Calculations on the (101) surface plane of CaCdF₄ [P4/mmm, No. 123] (9.5 Å thin film) with PBE0@PBE yield a calculated smallest direct gap of 7.113 eV.
With HSE06@PBE, we obtain for BaZnAsF [P4/nmm, No. 129] a calculated smallest direct gap of 0.933 eV.